Simulation summary

hexagonal SrCuSb in P6_3/mmc; r2SCAN+rVV10; V_zz at the Sr nucleus -0.94 ×10²¹ V/m²; η of the EFG at Sr 0.00; Sr quadrupolar coupling constant C_Q (absolute value) 6.92 MHz; highest nuclear quadrupole resonance frequency of strontium 1.15 MHz; V_zz at the Cu nucleus 8.37 ×10²¹ V/m²; η of the EFG at Cu 0.00
rhombohedral NaTl2YCl6 in R-3; r2SCAN+rVV10; splitting of the top two valence bands 0.01 eV